crystal & space group & theory & result \\
\hline
Tl3VF6 & R-3m & r2SCAN+U & C11 47.0 GPa; C12 21.8 GPa; C13 18.8 GPa; C33 39.7 GPa; C44 11.1 GPa; C14 -4.9 GPa \\
Sr5Ge2 & C2/c & r2SCAN & C46 0.4 GPa \\
Sr3NbN3 & P63/m & r2SCAN & C11 77.8 GPa; C12 64.3 GPa; C13 37.2 GPa; C33 120 GPa; C44 40.4 GPa \\
ordered VW1.5Mo1.5 & Immm & r2SCAN & C44 147 GPa; C55 109 GPa; C66 90.0 GPa \\
Sc6Si2PSe3 & C2/m & r2SCAN & C46 -8.5 GPa \\
ZnCr2F12 & P-1 & r2SCAN+U+rVV10 & C44 19.0 GPa; C55 20.8 GPa; C66 19.1 GPa; C14 3.1 GPa; C15 -2.3 GPa; C16 1.2 GPa \\
Tl4Ni7(PO4)6 & Cm & r2SCAN+U & C11 188 GPa; C12 69.4 GPa; C13 59.0 GPa; C22 171 GPa; C23 61.2 GPa; C33 165 GPa \\
C4H12Cu3Mo2N2O10 & P-1 & r2SCAN+U+rVV10 & C24 7.2 GPa; C25 6.2 GPa; C26 -9.1 GPa; C34 -7.5 GPa; C35 5.9 GPa; C36 -5.4 GPa \\